Simulation summary

When an O atom (bonded to 2 In and 1 Ga; 3.90 Å from the defect) at an O vacancy (charge 0; the missing O was bonded to 1 Ga and 2 Zn; nearest metals Zn at 1.4 Å, Zn at 1.6 Å, Ga at 1.6 Å, Zn at 3.5 Å and Ga at 3.6 Å) in InGaZnO$_{4}$ in a low-density amorphous state at 5.24 g/cm³ is calculated with LAK on r2SCAN geometries (remark: such values missed their lab check; a learned potential made the glass), the quadrupole coupling C_Q of ¹⁷O is 3.77 MHz.